Calculated properties

formula	space group	system	theory	remark	result
reaction in water of the OH⁻ anion with the silicon nitride model compound SiF3-N(SiH3)2 to break the Si–N bond	-	associative pathway, 4 additional explicit waters, etchant concentration 1 mol/L	ωB97M-V/SMD//B3LYP-D4	this method missed its lab check; a structure keeps a stray imaginary mode	electronic energy of the first intermediate relative to the separated reactants (adduct) -69.3 kJ/mol
reaction Hf(NH2)Cp2Cl* → Hf(NH2)Cp2* + Cl* on Hf/N-terminated HfN(100)	-	-	r2SCAN+rVV10//rev-vdW-DF2	the same calculation in rev-vdW-DF2 missed its lab check	activation barrier from the adsorbed reactant 0.22 eV
tetragonal TiSrO3	I4/mcm, tetragonal	Hg at the Ti position (HgTi), charge -2, atom: O with 1 Ti at 1.80 Å, 1 Hg at 2.23 Å and 3 Sr at 2.49 to 2.91 Å, 2.2 Å from the defect	r2SCAN ΔSCF	such values missed their lab check	core-level O 1s binding-energy shift (relative to the same site in the perfect crystal) -0.16 eV; core-level O 1s binding-energy shift (relative to the mean over O's sites in the perfect crystal) -0.15 eV; initial-state part of the O 1s shift (relative to the same site in the perfect crystal) -0.08 eV; final-state (screening) part of the O 1s shift (relative to the same site in the perfect crystal) -0.08 eV
H absorbed interstitially beneath the N-terminated (10-11) surface of ε-phase TaN	-	most stable subsurface site at depths of 2.15 to 4.3 Å, 1.2 H per nm²	rev-vdW-DF2	-	height of H above the clean surface's top atoms -3.94 Å; distance from H to the nearest Ta 1.96 Å; distance from H to the nearest N 2.31 Å; Bader charge of H -0.47 e
Ir(C2H4)2Cp/NH3 thermal ALD process for Ir on Ir(211)	-	doses: 10 Pa for 2 s then 100 Pa for 10 s, with 5 s purges	a mean-field microkinetic model on RPBE//rev-vdW-DF2 (worse than guessing on published processes)	this model missed its lab check; every site acts as a step edge in the model; the precursor already loosens a ligand as it lands; the model has no sink for the precursor's carbon, so any that stays limits growth; no growth of Ir, with solid C favoured; that may be false, as this functional puts deposition too far uphill	net Ir growth per cycle (100 °C) 0.0082 atoms/nm²
hydrogen interstitial (H_i) in a-In-Si-Zn-O with In:Si:Zn = 3:1:2	-	site-averaged value	HISS	a learned potential made the glass; not checked against measurements; leaves out levels buried in the valence band, so may be too shallow; some of its traps are shallow in r2SCAN, and may ionise in a larger cell	filled Kohn-Sham defect level relative to the conduction band minimum (charge -1, as a hydroxyl beside two trapped electrons) -1.40 eV
a single Ir adatom on Mo(100)	-	-	RPBE	the same calculation in r2SCAN+rVV10 missed its lab check on metal adatoms; a lower site may have been missed; the program warned about an electronic state	adsorption energy from the free atom (negative if bound) -6.956 eV
hydroxyl-covered monoclinic ZrO2(-111) with a bridging OH density of 4.5 × 10¹⁴ cm⁻²	-	surface Zr atom (bonded to 6 O, and to N of the adsorbate; 1.2 Å below the adsorbate-free surface's top heavy atom) beside the adsorbed product of the step O-Zr(C5H5)(NMe2)2* + O3 → O-Zr(C5H5)(NMe2)(NMeCH2-OOOH)* (earlier: ZrCp(NMe2)3 binds at O-H and loses NMe2 as HNMe2), coverage 0.75 × 10¹⁴ cm⁻²	HSE06 ΔSCF on r2SCAN+rVV10 geometries	its lab check passed, but had no case like this; the product may have lower forms; less sure for a transition metal in a compound	core-level Zr 3d5/2 binding-energy shift (relative to the substrate's own line) 0.21 eV